{"formula": "amorphous gallium zinc oxide with an atomic Ga:Zn ratio of 2:1", "case": "O atom (bonded to 2 Ga and 2 Zn; 3.57 Å from the defect) at an O vacancy holding one H (charge +1; as H on metal; the missing O was bonded to 2 Ga and 2 Zn; nearest metals Ga at 2.2 Å, Zn at 2.4 Å, Ga at 2.4 Å, Zn at 2.6 Å and Ga at 3.5 Å)", "xc": "r2SCAN", "remark": "such values missed their lab check; a learned potential made the glass", "¹⁷O NMR quadrupolar coupling parameter C_Q [MHz]": -2.90, "electric field gradient asymmetry parameter": 0.43}
{"formula": "a-InGaZnO (In:Ga:Zn = 3:2:1)", "case": "O atom (bonded to 3 In at 2.10 to 2.22 Å), undefected host, quenched structure no. 8", "xc": "r2SCAN", "remark": "such values missed their lab check; a learned potential made the glass", "¹⁷O NMR quadrupolar coupling parameter C_Q [MHz]": -4.71, "electric field gradient asymmetry parameter": 0.82}
{"formula": "a-InGaZnO (In:Ga:Zn = 2:1:3)", "case": "O atom (bonded to 1 In and 3 Zn; 3.50 Å from the defect) at an O vacancy holding one H (charge -1; as H on metal; the missing O was bonded to 1 In, 1 Ga and 1 Zn; nearest metals Zn at 1.7 Å, Ga at 1.7 Å, In at 2.3 Å, In at 2.8 Å and Zn at 3.2 Å)", "xc": "HSE06 on r²SCAN geometries", "remark": "such values missed their lab check; a learned potential made the glass; it may ionize in a larger cell; metals trap two of the electrons, and in HSE06 such forms are almost never as stable as charge +1", "¹⁷O NMR quadrupolar coupling parameter C_Q [MHz]": -2.47}
{"formula": "amorphous indium gallium oxide with an atomic In:Ga ratio of 1:5", "case": "O atom (bonded to 3 Ga at 1.83 to 1.87 Å), undefected host, quenched structure no. 4", "xc": "r2SCAN", "remark": "such values missed their lab check; a learned potential made the glass", "¹⁷O NMR quadrupolar coupling parameter C_Q [MHz]": 5.57, "electric field gradient asymmetry parameter": 0.21}
{"formula": "amorphous In-Zn oxide (In:Zn = 1:5)", "case": "O atom (bonded to 2 In and 1 Zn; to 2 In and 2 Zn without the defect; 2.43 Å from the defect) at an O vacancy holding two H (charge 0; as two H on metals; the missing O was bonded to 2 In and 2 Zn; nearest metals Zn at 1.9 Å, In at 2.2 Å, In at 2.5 Å, Zn at 2.7 Å and Zn at 3.6 Å)", "xc": "HSE06 on r²SCAN geometries", "remark": "such values missed their lab check; a learned potential made the glass", "¹⁷O NMR quadrupolar coupling parameter C_Q [MHz]": 4.75}
{"formula": "amorphous indium gallium oxide with an atomic In:Ga ratio of 1:2", "case": "O atom (bonded to 2 In and 2 Ga; 3.47 Å from the defect) at interstitial H (charge +1; as a hydroxyl; nearest metals Ga at 2.5 Å, Ga at 2.6 Å, Ga at 2.8 Å, Ga at 2.9 Å and In at 3.1 Å)", "xc": "r2SCAN", "remark": "such values missed their lab check; a learned potential made the glass; includes a lasting rearrangement of the glass", "¹⁷O NMR quadrupolar coupling parameter C_Q [MHz]": 2.96, "electric field gradient asymmetry parameter": 0.47}
{"formula": "amorphous indium zinc oxide with an atomic In:Zn ratio of 1:2", "case": "O atom (bonded to 1 In and 3 Zn; 3.25 Å from the defect) at an O vacancy with two H 4.3 Å away (charge 0; as two H on metals; the missing O was bonded to 4 In; the metals nearest to the vacant site are In at 2.2 Å, In at 2.7 Å, In at 2.7 Å, In at 2.9 Å and Zn at 3.0 Å)", "xc": "r2SCAN", "remark": "such values missed their lab check; a learned potential made the glass; includes a lasting rearrangement of the glass", "¹⁷O NMR quadrupolar coupling parameter C_Q [MHz]": -2.59, "electric field gradient asymmetry parameter": 0.49}
{"formula": "a-InGaZnO₄ (cooling rate 3 K/ps)", "case": "O atom (bonded to 3 In and 1 Ga; 2.53 Å from the defect) at an O vacancy with one H 2.4 Å away (charge -1; as H on metal; the missing O was bonded to 2 Ga and 1 Zn; the metals nearest to the vacant site are Zn at 1.4 Å, Ga at 1.4 Å, Ga at 2.0 Å, Zn at 3.4 Å and Zn at 3.7 Å)", "xc": "LAK on r²SCAN geometries", "remark": "such values missed their lab check; a learned potential made the glass; it may ionize in a larger cell; metals trap two of the electrons, and in HSE06 such forms are almost never as stable as charge +1", "¹⁷O NMR quadrupolar coupling parameter C_Q [MHz]": -1.54}
{"formula": "a-InGaZnO (In:Ga:Zn = 2:3:1)", "case": "O atom (bonded to 1 In and 2 Ga; to 1 In and 3 Ga without the defect; 2.94 Å from the defect) at an O vacancy holding one H (charge +1; as H on metal; the missing O was bonded to 1 In, 1 Ga and 1 Zn; nearest metals In at 1.7 Å, Zn at 2.1 Å, Ga at 2.4 Å, In at 3.2 Å and In at 3.4 Å)", "xc": "LAK on r²SCAN geometries", "remark": "such values missed their lab check; a learned potential made the glass; includes a lasting rearrangement of the glass", "¹⁷O NMR quadrupolar coupling parameter C_Q [MHz]": 5.05}
{"formula": "amorphous indium gallium oxide with an atomic In:Ga ratio of 2:1", "case": "O atom (bonded to 1 In and 2 Ga at 1.90 to 2.18 Å), undefected host, quenched structure no. 8", "xc": "r2SCAN", "remark": "such values missed their lab check; a learned potential made the glass", "¹⁷O NMR quadrupolar coupling parameter C_Q [MHz]": -3.84, "electric field gradient asymmetry parameter": 0.38}
{"formula": "amorphous Ga-Zn oxide (Ga:Zn = 5:1)", "case": "O atom (bonded to 3 Ga; 2.63 Å from the defect) at an O vacancy (charge +2; the missing O was bonded to 3 Ga; nearest metals Ga at 1.5 Å, Ga at 2.0 Å, Ga at 2.8 Å, Ga at 3.0 Å and Ga at 3.4 Å)", "xc": "r2SCAN", "remark": "such values missed their lab check; a learned potential made the glass", "¹⁷O NMR quadrupolar coupling parameter C_Q [MHz]": 4.68, "electric field gradient asymmetry parameter": 0.40}
{"formula": "a-InGaZnO (In:Ga:Zn = 1:2:1)", "case": "O atom (bonded to 1 In, 1 Ga and 1 Zn; 3.82 Å from the defect) at interstitial H (charge +1; as a hydroxyl; nearest metals Zn at 2.3 Å, In at 2.4 Å, Ga at 2.6 Å, In at 2.6 Å and Ga at 2.8 Å)", "xc": "LAK on r²SCAN geometries", "remark": "such values missed their lab check; a learned potential made the glass", "¹⁷O NMR quadrupolar coupling parameter C_Q [MHz]": 3.61}
{"formula": "amorphous indium gallium oxide with an atomic In:Ga ratio of 3:1", "case": "O atom (bonded to 4 In; 3.43 Å from the defect) at an O vacancy (charge +2; the missing O was bonded to 3 In; nearest metals In at 2.4 Å, In at 2.6 Å, In at 2.8 Å, In at 2.8 Å and Ga at 2.9 Å)", "xc": "r2SCAN", "remark": "such values missed their lab check; a learned potential made the glass", "¹⁷O NMR quadrupolar coupling parameter C_Q [MHz]": -1.50, "electric field gradient asymmetry parameter": 0.38}
{"formula": "amorphous gallium zinc oxide with an atomic Ga:Zn ratio of 1:5", "case": "O atom (bonded to 1 Ga and 3 Zn at 1.86 to 2.09 Å), undefected host, quenched structure no. 4", "xc": "r2SCAN", "remark": "such values missed their lab check; a learned potential made the glass", "¹⁷O NMR quadrupolar coupling parameter C_Q [MHz]": -0.91, "electric field gradient asymmetry parameter": 0.80}
{"formula": "amorphous Ga2O3", "case": "O atom (bonded to 3 Ga; 3.12 Å from the defect) at an O vacancy (charge +2; the missing O was bonded to 3 Ga; nearest metals Ga at 2.1 Å, Ga at 2.2 Å, Ga at 3.0 Å, Ga at 3.1 Å and Ga at 3.3 Å)", "xc": "HSE06 on r²SCAN geometries", "remark": "such values missed their lab check; a learned potential made the glass; the sign means little, as η is near 1", "¹⁷O NMR quadrupolar coupling parameter C_Q [MHz]": 4.90}
{"formula": "a-InGaZnO (In:Ga:Zn = 3:1:1)", "case": "O atom (bonded to 1 In and 2 Ga; 3.79 Å from the defect) at interstitial H (charge -1; as H on metal; nearest metals Zn at 1.6 Å, Ga at 1.8 Å, In at 3.1 Å, In at 3.3 Å and In at 3.3 Å)", "xc": "LAK on r²SCAN geometries", "remark": "such values missed their lab check; a learned potential made the glass; usually not the lowest form at this charge", "¹⁷O NMR quadrupolar coupling parameter C_Q [MHz]": 4.42}
{"formula": "amorphous In₂O₃", "case": "O atom (bonded to 4 In; 3.32 Å from the defect) at an O vacancy holding one H (charge +1; as H on metal; the missing O was bonded to 4 In; nearest metals In at 2.2 Å, In at 2.3 Å, In at 2.3 Å, In at 2.6 Å and In at 3.9 Å)", "xc": "HSE06 on r²SCAN geometries", "remark": "such values missed their lab check; a learned potential made the glass", "¹⁷O NMR quadrupolar coupling parameter C_Q [MHz]": 2.19}
{"formula": "amorphous indium zinc oxide with an atomic In:Zn ratio of 5:1", "case": "O atom (bonded to 4 In; 3.43 Å from the defect) at an O vacancy holding one H (charge +1; as H on metal; the missing O was bonded to 3 In; nearest metals In at 1.9 Å, In at 2.0 Å, In at 2.1 Å, In at 3.6 Å and In at 3.7 Å)", "xc": "r2SCAN", "remark": "such values missed their lab check; a learned potential made the glass", "¹⁷O NMR quadrupolar coupling parameter C_Q [MHz]": -1.54, "electric field gradient asymmetry parameter": 0.19}
{"formula": "amorphous gallium zinc oxide with an atomic Ga:Zn ratio of 1:1", "case": "O atom (bonded to 1 Ga and 2 Zn; 3.90 Å from the defect) at interstitial H (charge +1; as a hydroxyl; nearest metals Ga at 2.4 Å, Ga at 2.5 Å, Ga at 2.6 Å, Zn at 2.9 Å and Zn at 3.1 Å)", "xc": "HSE06 on r²SCAN geometries", "remark": "such values missed their lab check; a learned potential made the glass; includes a lasting rearrangement of the glass; the sign means little, as η is near 1", "¹⁷O NMR quadrupolar coupling parameter C_Q [MHz]": 3.98}
{"formula": "a-InGaZnO (In:Ga:Zn = 1:3:2)", "case": "O atom (bonded to 2 Ga and 1 Zn; to 2 Ga and 2 Zn without the defect; 3.20 Å from the defect) at an O vacancy with one H 3.9 Å away (charge -1; as H on metal; the missing O was bonded to 1 Ga and 3 Zn; the metals nearest to the vacant site are Ga at 1.6 Å, Zn at 1.6 Å, Ga at 2.0 Å, Ga at 3.2 Å and Ga at 3.3 Å)", "xc": "LAK on r²SCAN geometries", "remark": "such values missed their lab check; a learned potential made the glass; it may ionize in a larger cell; metals trap two of the electrons, and in HSE06 such forms are almost never as stable as charge +1", "¹⁷O NMR quadrupolar coupling parameter C_Q [MHz]": -3.54}
{"formula": "amorphous gallium zinc oxide with an atomic Ga:Zn ratio of 1:2", "case": "O atom (neighbours Ga at 1.86 Å (which has 4 O), Zn at 2.01 Å (3 O), Zn at 2.05 Å (4 O), Zn at 2.15 Å (4 O); 2.57 Å from the defect) at an O vacancy with one H 3.9 Å away (charge -1; as H on metal; the missing O was bonded to 1 Ga and 3 Zn; the metals nearest to the vacant site are Zn at 1.5 Å, Zn at 1.6 Å, Zn at 1.8 Å, Zn at 2.0 Å and Zn at 3.3 Å)", "xc": "LAK on r²SCAN geometries", "remark": "such values missed their lab check; a learned potential made the glass; metals trap two of the electrons, and in HSE06 such forms are almost never as stable as charge +1", "¹⁷O NMR quadrupolar coupling parameter C_Q [MHz]": -2.40, "electric field gradient asymmetry parameter": 0.18}
{"formula": "amorphous In-Ga-Zn oxide (In:Ga:Zn = 1:4:1)", "case": "O atom (bonded to 2 In and 1 Ga; to 2 In, 1 Ga and 1 Zn without the defect; 2.51 Å from the defect) at an O vacancy (charge +2; the missing O was bonded to 1 In and 3 Ga; nearest metals Ga at 2.1 Å, Ga at 2.2 Å, Ga at 2.3 Å, In at 2.5 Å and Ga at 3.1 Å)", "xc": "LAK on r²SCAN geometries", "remark": "such values missed their lab check; a learned potential made the glass; includes a lasting rearrangement of the glass", "¹⁷O NMR quadrupolar coupling parameter C_Q [MHz]": 6.12}
{"formula": "a-InGaZnO (In:Ga:Zn = 4:1:1)", "case": "O atom (bonded to 4 In; 2.89 Å from the defect) at an O vacancy holding two H (charge +2; as one H on metal and a hydroxyl; the missing O was bonded to 3 In and 1 Zn; nearest metals In at 2.1 Å, In at 2.3 Å, Zn at 2.3 Å, In at 2.6 Å and Ga at 3.3 Å)", "xc": "r2SCAN", "remark": "such values missed their lab check; a learned potential made the glass", "¹⁷O NMR quadrupolar coupling parameter C_Q [MHz]": -1.61, "electric field gradient asymmetry parameter": 0.70}
{"formula": "amorphous In-Zn oxide (In:Zn = 2:1)", "case": "O atom (bonded to 4 In at 2.04 to 2.35 Å), defect-free, quenched sample 8", "xc": "HSE06 on r²SCAN geometries", "remark": "such values missed their lab check; a learned potential made the glass", "¹⁷O NMR quadrupolar coupling parameter C_Q [MHz]": -1.99}